WY2 [I4/mmm, tetragonal], at a pressure of 8 GPa by GGA-PBEsol => volume 22.1 Å³/atom
PdCaO3 [P6_3/mmc, hexagonal], at a pressure of 8 GPa by r2SCAN-L => hole mass (harmonic mean over directions) 2.075 m_e
Pb7S5Se2 [C2/m, monoclinic] by GGA-PBEsol (remark: without LO-TO splitting) => top optical phonon 221 cm-1
RbCsO8BrCl [R3m, rhombohedral] by rMGGAC => median energy of the optical transitions 13.36 eV
Ni2ZnSi2 [C2/m] by GGA-PBEsol => lowest optical phonon at the zone centre (negative if imaginary) 78.64 cm⁻¹
PdMn [P4/mmm, tetragonal] by PBEsol+SOC (remark: not the ground state) => net moment 2.17 μB/atom
Y5CN4 [I4/m, tetragonal], at the lattice parameters of Sc5CN4 by GGA-PBEsol => mean distance to the nearest neighbour 2.220 Å, mean distance from the Y site to its 6 nearest neighbours 2.253 Å
Ba2Cu2AsSbF2 [P4mm], -1.2% biaxial strain in the (001) plane by r²SCAN => strain normal to the (001) plane 1.716 %